Crystal	Case	Functional	Remark	Carbon partial atomic charge (IAO scheme, ground state) [e]
SiO2 on the {0001} faces of 4H-SiC	C atom (bonded to 3 Si at 1.85 to 1.94 Å and 1 Sb at 2.09 Å; bonded to the added Sb; 1.4 Å into the 4H-SiC from the interface at the Si face (0001) of 4H-SiC) at a Si dangling bond (backed by three C) with Sb in place of the Si (charge +1; spin moment 1 μB; 0.5 Å into the 4H-SiC from the interface at the Si face (0001) of 4H-SiC) in a stack	HSE06	one small model of the interface	-1.01